LuYTa2O8 (lutetium yttrium tantalum oxide) (space group C2) (fixed ScYTa2O8 cell) was studied in MACE-MPA-0 (machine-learned potential), where its frequency of the lowest Γ-point optical mode (negative values denote imaginary frequencies) equals 107.2 cm^-1.